Simulation summary

When Cu<sub>16</sub>CdZn<sub>7</sub>Si<sub>7</sub>PoTe<sub>32</sub> (P-42m, tetragonal) is calculated with r2SCAN with spin-orbit coupling, the r²SCAN spin-splitting energy ΔE at the VBM is 0.000 meV, the linear-in-k spin-splitting parameter of the valence band edge from r²SCAN is 0.07 eV Å, the Rashba-like share of the spin pattern at the top of the valence band (r2SCAN meta-GGA) is 0.00 %, the conduction-band-edge spin splitting calculated with r²SCAN is 2 meV and the linear spin-splitting coefficient at the conduction band minimum (r2SCAN) is 0.14 eV Å.
When HgF2·H2O (P21/c) is calculated with r2SCAN with spin-orbit coupling, the r²SCAN spin-splitting energy ΔE at the VBM is 0.000 meV, the linear-in-k spin-splitting parameter of the valence band edge from r²SCAN is 0.00 eV Å, the Rashba-like share of the spin pattern at the top of the valence band (r2SCAN meta-GGA) is 0.00 %, the conduction-band-edge spin splitting calculated with r²SCAN is 0.000 meV and the linear spin-splitting coefficient at the conduction band minimum (r2SCAN) is 0.00 eV Å.